{"compound": "HfSnS2Se2", "space_group": "P3m1", "system": "-4.5% biaxial strain in the (0001) plane", "method": "PBEsol0", "theoretical band gap [eV]": 1.43}
{"compound": "Sn₂Si₇C", "space_group": "P1, No. 1", "system": "(001) in-plane biaxial strain of +1.2%", "method": "DFT-PBEsol", "remark": "doubtful: it relaxed to a cell whose proportions differ from the given one's by over 8%", "theoretical band gap [eV]": 0.00}
{"compound": "R-Nb₂O₅", "space_group": "C2/m, No. 12", "system": "uniaxial [100] strain of -1%", "method": "HSE06@PBE", "theoretical band gap [eV]": 4.11, "measured": "unstrained Nb2O5 (phase not stated): band gap = 3.4 eV (approximate)"}
{"compound": "hexagonal GaN", "method": "hybrid DFT (HSE06)", "theoretical band gap [eV]": 2.95, "measured": "band gap = 3.5 eV (hexagonal, 0 K)"}